Calculated properties

Formula  Functional  Remark  Result
SiBaOx glass (Si:Ba = 55:45)  r²SCAN+rVV10  a learned potential made the glass  mass density 4.076 g/cm³; Young's modulus E 52.6 GPa; average cation coordination number 5.56; average bond distance 2.331 Å; per-atom formation energy -3.18 eV per atom
Hf-Al-Zr-O-N glass (cation ratio Hf:Al:Zr = 43:37:20, N/(N+O) = 0.29)  r²SCAN+rVV10  a learned potential made the glass  mass density 6.834 g/cm³; Young's modulus E 158 GPa; average cation coordination number 5.45; average bond distance 2.044 Å; per-atom formation energy -2.92 eV per atom
TiTaAlOx glass (Ti:Ta:Al = 53:37:10)  r²SCAN  a learned potential made the glass  static dielectric constant ε_0 21.7
Si0.877N0.123:H glass (27 at.% H, density 2.093 g/cm³)  r²SCAN+rVV10  a learned potential made the glass  Young's modulus E 81.7 GPa; average coordination number 3.87; average bond distance 2.233 Å; per-atom formation energy 0.0343 eV per atom; pressure (p) 1.0 GPa
Si0.779N0.221:H glass (14 at.% H, density 2.244 g/cm³)  r²SCAN with HSE06's shift  a learned potential made the glass; this method failed a lab check: refractive index  optical constant n at 633 nm 3.344
amorphous Si56Mg38Al6 oxide  r²SCAN  a learned potential made the glass  static dielectric constant ε_0 6.94
Si-B-La-O-N glass (cation ratio Si:B:La = 58:27:15, N/(N+O) = 0.42)  r²SCAN  a learned potential made the glass  static dielectric constant ε_0 9.09
SnHfInGaOx glass (Sn:Hf:In:Ga = 53:23:17:7)  r²SCAN+rVV10  a learned potential made the glass  mass density 7.198 g/cm³; Young's modulus E 129 GPa; average cation coordination number 5.91; average bond distance 2.082 Å; per-atom formation energy -2.22 eV per atom
TaHfOx glass (Ta:Hf = 75:25)  r²SCAN with HSE06's shift  a learned potential made the glass  calculated optical band gap E_g from the Tauc plot 4.75 eV; optical constant n at 633 nm 2.106
amorphous Ge33Sb7Se60  a learned potential  -  mass density 4.493 g/cm³; atomic density 33.87 atoms/nm³; average coordination number 2.773
AlYSiOx glass (Al:Y:Si = 63:28:9)  r²SCAN  a learned potential made the glass  static dielectric constant ε_0 10.1
amorphous Y86Zr14 oxynitride with 29% N  r²SCAN with HSE06's shift  a learned potential made the glass  calculated optical band gap E_g from the Tauc plot 3.40 eV; optical constant n at 633 nm 2.245
BPOx glass (B:P = 70:30)  r²SCAN+rVV10  a learned potential made the glass  mass density 2.237 g/cm³; Young's modulus E 55.8 GPa; average cation coordination number 3.50; average bond distance 1.438 Å; per-atom formation energy -2.42 eV per atom
SiNaOx glass (Si:Na = 76:24)  r²SCAN+rVV10  a learned potential made the glass  mass density 2.319 g/cm³; Young's modulus E 59.9 GPa; average cation coordination number 4.25; average bond distance 1.850 Å; per-atom formation energy -2.87 eV per atom
amorphous Al55Sr31Si14 oxide  HSE06  a learned potential made the glass  calculated band gap (tail states included) 4.89 eV
TiAlTaOx glass (Ti:Al:Ta = 41:30:29)  r²SCAN  a learned potential made the glass  static dielectric constant ε_0 20.0
amorphous In69Zn24Hf7 oxide  r²SCAN+rVV10  a learned potential made the glass  mass density 6.953 g/cm³; Young's modulus E 115 GPa; average cation coordination number 5.42; average bond distance 2.124 Å; per-atom formation energy -1.90 eV per atom
amorphous Ti54Si38Ta8 oxide  r²SCAN with HSE06's shift  a learned potential made the glass  calculated optical band gap E_g from the Tauc plot 4.35 eV; optical constant n at 633 nm 1.979
amorphous Sb21Ge19Te60  r²SCAN+rVV10  a learned potential made the glass  mass density 5.625 g/cm³; Young's modulus E 21.4 GPa; average coordination number 2.76; average bond distance 2.802 Å; per-atom formation energy 0.0259 eV per atom
amorphous Si66Al34 oxynitride with 60% N  r²SCAN+rVV10  a learned potential made the glass  mass density 2.987 g/cm³; Young's modulus E 198 GPa; average cation coordination number 4.10; average bond distance 1.759 Å; per-atom formation energy -1.84 eV per atom
As–Te–S glass (41 at.% As, 40.1 at.% Te and 18.9 at.% S)  r²SCAN+D3  a learned potential made the glass  ΔE_form 0.0631 eV per atom
amorphous Si77B23 oxynitride with 55% N  r²SCAN with HSE06's shift  a learned potential made the glass  calculated optical band gap E_g from the Tauc plot 5.01 eV; optical constant n at 633 nm 1.766
hafnium titanium oxide glass (Hf0.9Ti0.1O2)  r²SCAN+rVV10  a learned potential made the glass  mass density 8.976 g/cm³; Young's modulus E 148 GPa; average cation coordination number 6.31; average bond distance 2.086 Å; per-atom formation energy -3.69 eV per atom
PbBiGaOx glass (Pb:Bi:Ga = 40:35:25)  r²SCAN+rVV10  a learned potential made the glass  mass density 7.751 g/cm³; Young's modulus E 39.2 GPa; average cation coordination number 4.37; average bond distance 2.201 Å; per-atom formation energy -1.44 eV per atom
Ge–Sb–Te glass (13 at.% Ge, 32 at.% Sb and 55 at.% Te)  r²SCAN with HSE06's shift  a learned potential made the glass; this method failed a lab check: Tauc gap, between like materials  calculated optical band gap E_g from the Tauc plot 0.543 eV
Ge–Se–S glass (33 at.% Ge, 56.3 at.% Se and 10.7 at.% S)  a learned potential  -  mass density 3.741 g/cm³; atomic density 31.36 atoms/nm³; average coordination number 2.663
ZrTaTiOx glass (Zr:Ta:Ti = 65:24:11)  r²SCAN with HSE06's shift  a learned potential made the glass  calculated optical band gap E_g from the Tauc plot 4.53 eV; optical constant n at 633 nm 2.223
ZnGeAlOx glass (Zn:Ge:Al = 57:26:17)  r²SCAN with HSE06's shift  a learned potential made the glass  optical constant n at 633 nm 1.853
SiGeBZnOx glass (Si:Ge:B:Zn = 54:19:15:12)  r²SCAN+rVV10  a learned potential made the glass  mass density 2.792 g/cm³; Young's modulus E 53.3 GPa; average cation coordination number 3.85; average bond distance 1.658 Å; per-atom formation energy -2.50 eV per atom
Ge–As–Sb–Se glass (11.5 at.% Ge, 37 at.% As, 10 at.% Sb and 41.5 at.% Se)  r²SCAN+D3  a learned potential made the glass  calculated gap without tail states 1.48 eV
amorphous Ge35Si35Te30  r²SCAN with HSE06's shift  a learned potential made the glass  optical constant n at 1550 nm 4.355
Si–Te–Se–S glass (24 at.% Si, 45 at.% Te, 8 at.% Se and 23 at.% S)  r²SCAN+rVV10  a learned potential made the glass  mass density 3.946 g/cm³; Young's modulus E 15.2 GPa; average coordination number 2.50; average bond distance 2.417 Å; per-atom formation energy -0.231 eV per atom